DFT results

When ring-C6 adsorbed on Si-terminated Mo3Si(110) (ring-C6: a ring of bare carbon atoms) is calculated with r2SCAN+rVV10//rev-vdW-DF2 (remark: the same calculation in rev-vdW-DF2 missed its lab check), the formation energy (against CH4(g) and H2(g)) is 12.54 eV.
When the gas-phase dissociative electron attachment e⁻ + MoCl2(OEt) → MoCl(OEt)⁻ + Cl is calculated with ωB97M-V//ωB97X-D3(BJ) (remark: not checked against measurements), the thermochemical threshold energy at 0 K is 2.83 eV.
We ran B2GP-PLYP-D3(BJ)//ωB97X-D3(BJ) on the gas-phase dissociative electron attachment e⁻ + C2H5F → C2H5 + F⁻ (parent molecule: fluoroethane) (remark: not checked against measurements) and found that its thermochemical threshold energy at 0 K is 1.37 eV.
We ran r2SCAN ΔSCF on r2SCAN+rVV10 geometries on a surface O atom (bonded to 3 Hf; 3.8 Å below the adsorbate-free surface's top heavy atom) beside intact adsorbed MoOCl4 on amorphous HfO2 with 6.7 OH per nm² (coverage 0.84 per nm²) (remark: its lab check passed, but had no case like this; one small patch, and a learned potential made the glass; at best metastable, as a reacted form is lower; a bond of the surface opens) and found that its core-level O 1s binding energy (from the vacuum level of the adsorbate-free surface, calibrated to one measured line) is 534.48 eV, its core-level O 1s binding-energy shift (relative to the substrate's own line) is 0.13 eV, its initial-state part of the O 1s shift (relative to the substrate's own line) is 0.10 eV and its final-state (screening) part of the O 1s shift (relative to the substrate's own line) is 0.03 eV.
We ran DFT (PBEsol) on S substituting for Ru at the coincidence interface of RuAl(110) with Ta-terminated WC-type TaN(0001) (1 solute per 1.51 nm², 6:10 surface unit cell match, twist angle 24.7°, TaN strain 1.6% and -0.5%) (remark: the same calculation in r2SCAN missed its lab check; an idealized interface, with no sites tried inside the TaN; the conductor would break within itself first) and found that its Rice-Wang change in the work of separation per solute atom (negative if embrittling) (solute on the TaN fracture surface) is -3.28 eV.
We ran r2SCAN meta-GGA on Alᵢ in ScAl [Pm-3m, No. 221] (remark: this method missed its lab check on diffusion in compounds) and found that its migration barrier is 0.99 eV, its activation energy of diffusion, formation plus migration (stoichiometric crystal at 300 °C) is 4.28 eV and its migration barrier counted from the lowest metastable state on its path is 0.95 eV.
We ran r2SCAN+rVV10//rev-vdW-DF2 on Mo/N-terminated β-Mo₂N(001) with adsorbed CH₃CH(CH₃)CH₃ (remark: the same calculation in rev-vdW-DF2 missed its lab check on binding energies) and found that its harmonic free energy of adsorption at 10 Pa (200 °C) is 0.44 eV, its harmonic free energy of adsorption at 10 Pa (300 °C) is 0.67 eV and its harmonic free energy of adsorption at 10 Pa (400 °C) is 0.89 eV.
We ran r2SCAN meta-GGA on Cl segregant at the Ta-terminated Cu(111)/WC-type TaN(0001) coincidence interface (solute on the most compressed Cu site, one per 0.66 nm², 4:3 cell match, 30° rotation, TaN strain -0.6% and -0.6%) (remark: not checked against measurements; an idealized interface, with no sites tried inside the TaN) and found that its segregation energy from a substitutional site in bulk Cu (negative if bound) is 0.13 eV.
We ran r2SCAN+rVV10 on a free-standing (011) film of 8 cation layers cut from polar orthorhombic (Pca21) ZrO2 (polar axis c, 1×2 cell, with 3 × (F⁻ added on the positive face and O replaced by F on the negative face) per 76 Å² cell) (remark: not checked against measurements; includes the effect of the field from its faces' net charge; it may have no barrier to the lower form; only metastable) and found that its excess energy per surface area (mean of both faces, relative to the crystal and free HF and H2O at 0 K) is 0.856 J/m², its energy relative to the bulk monoclinic (P21/c) phase and free HF and H2O at 0 K is 287.4 meV per cation and its energy above the lowest structure found for this film is 2 meV per cation.
We ran r2SCAN+rVV10//rev-vdW-DF2 on solid Pd(C8H8NO)2 (C8H8NO has SMILES CC([O-])=Cc1ccccn1) (molecular crystal, sp. gr. P21/c, Z(primitive) = 2) (remark: the same calculation in rev-vdW-DF2 missed its lab check on differences between like compounds; melting and decomposition are ignored) and found that its log10 of the vapor pressure in Pa (25 °C) is -9.4, its log10 of the vapor pressure in Pa (150 °C) is -1.3, its log10 of the vapor pressure in Pa (200 °C) is 0.7, its log10 of the vapor pressure in Pa (250 °C) is 2.3 and its sublimation temperature at a vapor pressure of 1 Torr is 516 K.
We ran r2SCAN+rVV10 on TiO₂:Al (rutile, 2 Al_Ti + 1 V_O in 16 f.u.) (lowest arrangement found, (101) film strained 50% of the way to the lattice of IrO2, space group Cm) (remark: not checked against measurements; the rutile cell can't hold a distortion that may lower it; functionals give different space groups; for one orientation of the dopants) and found that its mean bond length of Al is 1.900 Å, its shortest bond of Al is 1.865 Å, its effective coordination number of Al is 5.9, its largest displacement of Al from its ideal site is 0.07 Å, its mean bond length of Ti is 1.935 Å and its shortest bond of Ti is 1.754 Å.
When surface-hydroxylated hexagonal La₂O₃(0001) with a rearranged, OH-bearing structure, after adsorption of 3.3 × 10¹⁴ HCl molecules/cm² (surface area of 1.20 nm² per cell) is calculated with r2SCAN+rVV10 (remark: a rebuilt layer, which a real surface needn't reach; from a provisional projection), the mean H-La ICOHP (added H bonded to 1 La and 1 O) is -0.29 eV, the mean H-La bond order ICOBI (added H bonded to 1 La and 1 O) is 0.02, the mean H-O ICOHP (added H bonded to 1 La and 1 O) is -9.27 eV and the mean H-O bond order ICOBI (added H bonded to 1 La and 1 O) is 0.69.
When gaseous CoF3 (name: cobalt trifluoride) is calculated with CCSD(T)//ωB97X-D3(BJ) (remark: not checked against measurements; a large triples correction; a ground state's spin is unsure), the adiabatic ionization energy is 13.31 eV.
When gaseous MoCp2Me2 (name: bis(cyclopentadienyl)dimethylmolybdenum) is calculated with ωB97X-D3(BJ), the Hirshfeld charge on the Mo atom is 0.48 e, the Hirshfeld charge on each cyclopentadienyl ligand is -0.03 e and the Hirshfeld charge on each methyl ligand is -0.21 e.
We ran HSE06 hybrid DFT on B on Si's site next to Mg on Si's site in α-quartz SiO2 [P3221] (charge -2, spin 1/2, about C1 symmetry, nucleus: B with 4 O at 1.44 to 1.47 Å, part of the defect, 1.47 Å from the atom with the most spin) and found that its quadrupole coupling eQVzz/h of ¹¹B is -0.33 MHz, its field-gradient asymmetry η is 0.63, its net spin on the atom (in its Voronoi cell) is -0.012 electrons, its net s spin on the atom (in its PAW sphere) is -0.005 electrons and its net p spin on the atom (in its PAW sphere) is -0.015 electrons.
When the conversion of adsorbed CH₃CH(CH₃)NC(CH₃)O and adsorbed oxygen into adsorbed CH₃C(CH₃)NC(CH₃)O and adsorbed OH on Cu(111) is calculated with harmonic transition-state theory on optB88-vdW//rev-vdW-DF2 (remark: the same calculation in rev-vdW-DF2 missed its lab check on barriers), the log10 of the forward rate constant in s⁻¹ (200 °C, per site at unit coverages) is 4.2, the log10 of the forward rate constant in s⁻¹ (300 °C, per site at unit coverages) is 5.7, the log10 of the forward rate constant in s⁻¹ (400 °C, per site at unit coverages) is 6.8 and the log10 of the backward rate constant in s⁻¹ (300 °C, per site at unit coverages) is 8.6.
When a Cl atom (bonded to Ta of the surface) of reacted ClF3 (split into Cl (on Ta) and 3 × F (on Ta)) on clean (100) facet of the cubic polymorph of TaN (distorted structure) (coverage 0.65 × 10¹⁴ cm⁻²) is calculated with RPBE ΔSCF on r2SCAN+rVV10 geometries (remark: not checked against measurements; the thin slab distorts; the surface is metastable, as it has a lower form; the slab is probably too thin, so it may be 0.4 eV off; other products may be lower), the core-level Cl 2p3/2 binding-energy shift (relative to Cl bonded to 3 F in gaseous ClF3, after adding the adsorbate-free surface's work function) is -10.98 eV.
When CO₂ on Hf/N-terminated HfN(100) is calculated with RPBE//rev-vdW-DF2 (remark: the same calculation in rev-vdW-DF2 missed its lab check; the program warned about an electronic state), the adsorption energy (negative if bound) is -1.07 eV and the formation energy (against H2O(g), CH4(g) and H2(g)) is 0.95 eV.
We ran rev-vdW-DF2//r2SCAN+rVV10 on the reaction MeSH → SMe* + H* (by S-H scission; MeSH = methanethiol) on a-Al₂O₃ slab with 7.2 surface OH per nm² (A = 1.11 nm² per cell) (remark: not checked against measurements; one patch of a glass that a learned potential made; the slab has a lower form) and found that its reaction energy (from the separated reactants to the adsorbed products) is -0.37 eV.
When the gas-phase abstraction Ru(EtCp)(dmpd) + H → Ru(CH3C(CH2)CHC(CH2)CH2)(EtCp) + H2 (dmpd: 2,4-dimethylpentadienyl) is calculated with PW6B95-D3(BJ)//ωB97X-D3(BJ) (remark: the same calculation in ωB97M-V missed its lab check on transition metals' reaction enthalpies), the reaction enthalpy at 298 K is -32.1 kJ/mol.
When a surface Co atom (bonded to 7 Si, and to B of the adsorbate; 0.4 Å below the adsorbate-free surface's top heavy atom) beside reacted BF3 (split into BF2 (on Co) and F (on Si)) on bare CoSi2(111), ending in a Si-Co-Si trilayer (coverage 0.91 per nm²) is calculated with r2SCAN+rVV10 (remark: other products may be lower), the shortest bond length Co-Si is 2.23 Å, the longest bond length Co-Si is 2.47 Å and the bond length Co-B (to the adsorbate) is 2.05 Å.
When anti-Th3P4-type La₄Sb₃ (r2SCAN-relaxed structure) is calculated with r2SCAN + spin-orbit coupling + Boltzmann transport with a constant mean free path (remark: the same calculation in r2SCAN missed its lab check; without dispersion, so weakly bound layers or chains may lie too far apart; the mean Hall coefficient's sign depends on the scattering that is assumed), the ordinary weak-field Hall coefficient at 295 K (negative if electron-like) is -1.97 ×10⁻¹⁰ m³/C.
We ran ωB97M-V/C-PCM//B3LYP-D4 on HF-induced splitting of MoO₂(OH)-OMoO₂OH (MoO₃ model cluster) at its Mo–O bond under aqueous conditions (3 additional explicit water molecules, 1 M etchant, pathway in which the metal first binds the incoming group) (remark: this method missed its lab check; the metal has fewer neighbors than in many solids, so may react far more easily than its film; the metal may hold too few waters; ωB97M-V's barriers on metals are below measured ones; forms with a further bridge, which can be much lower, were left out) and found that its Gibbs energy barrier at 25 °C (largest rise from the reactants or any minimum reached first) is 81.5 kJ/mol and its log10 of the Eyring rate per bond in s⁻¹ (25 °C, 1 mol/L of etchant) is -1.5.
When the gas-phase dissociative ionization e⁻ + Ni(C2Me2)(CO)3 → Ni(C2Me2)(CO)2⁺ + CO + 2 e⁻ (C2Me2: 2-butyne) is calculated with r2SCAN-D4//ωB97X-D3(BJ) (remark: not checked against measurements; the double hybrid and the other functionals disagree), the thermochemical threshold energy at 0 K is 8.54 eV.